Crystal  Space group  System  Method  Remark  CBM depth below vacuum [eV]
Sc2Ge2Se5  P-3m1  nanosheet, 1 monolayer  rVV10  -  5.05
(001) diamond-cubic Ge surface  -  5.7 Å slab, dangling bonds saturated with H  PBE  -  3.24
GaAlO3  R3c  (11-20) surface, 4.9 Å film  vdW-DF  -  4.84
Bi2Sb2S3Te3  Cm  nanosheet, 1 monolayer  PBE0@PBE  doubtful  4.53